Simulation summary

## (1 1 1) beta-barium fluorozirconate surface, top layer F (out of BaF$_{2}$), then F, BaF (out of BaF$_{2}$) and Zr, from the bulk band edges
HSE06 results
electron affinity: 1.51 eV

## Li$_{4}$Ca(BO$_{3}$)$_{2}$ (space group Pnnm, no. 58), silicon incorporated on the boron sublattice
r2SCAN with HSE06 band edges results
unpaired electrons (charge +1): 0.00
unpaired electrons (charge 0): 1
unpaired electrons (charge -1): 0.00

## aluminum(III) oxide (Al$_{2}$O$_{3}$), migration of the zirconium interstitial, corundum, q = +2
RPA+ on r2SCAN's orbitals results
remark: this method missed its lab check
migration barrier (along [0 0 1]): 2.92 eV

## GeO2 (space group P3121), Cr migration by the interstitial mechanism, α-quartz, charge +3, unpaired electrons: 3
r2SCAN results
migration barrier (along [0 0 1]): 0.70 eV
upper bound on the migration barrier (in all three dimensions): 1.59 eV

## (10$\bar{1}$1) Nb$_{2}$W$_{3}$Mo$_{2}$ surface (space group R$\bar{3}$m, no. 166), top layer Nb, then Mo
r2SCAN results
outer atoms move out from slab middle (Nb): -0.21 Å

## (1 1 0) Sr$_{2}$TaMoO$_{6}$ surface (space group I4/m, no. 87), top layer O, then TaMoO$_{2}$ and, on the other side, top layer Sr$_{2}$O$_{2}$, then O
r2SCAN+U results
mean surface energy: 1.35 J/m²
empty surface states below conduction bottom: 0.20 eV
mean tensile surface stress averaged over directions: 1.1 N/m

## potassium strontium hexanitrocuprate(II) (K$_{2}$SrCu(NO$_{2}$)$_{6}$) (space group Fmmm, no. 69), (1 0 0) facet, top layer a half-occupied layer of K$_{2}$O$_{4}$, then N, from the bulk band edges
HSE06 results
electron affinity: 3.49 eV

## calcium difluoride (CaF$_{2}$) (space group Fm$\bar{3}$m, no. 225), migration of the chlorine interstitial, fluorite-type, q = +1
HSE06 results
migration barrier (in all three dimensions): 1.05 eV